{"compound": "Ti5GaAs2", "space_group": "No. 140", "method": "r2SCAN", "elastic shear modulus [GPa]": 75.7, "Young's modulus [GPa]": 193, "Poisson coefficient": 0.28, "density [g cm⁻³]": 6.07, "bulk modulus −V(∂P/∂V) [GPa]": 142, "universal elastic anisotropy index": 0.57}
{"compound": "SrPt2GeSb", "space_group": "P21/m", "method": "r2SCAN", "average Bader volume per Sr atom [Å^3]": 18.3, "average Bader volume per Pt atom [Å^3]": 24.6, "average Bader volume per Ge atom [Å^3]": 17.2, "average Bader volume per Sb atom [Å^3]": 22.8}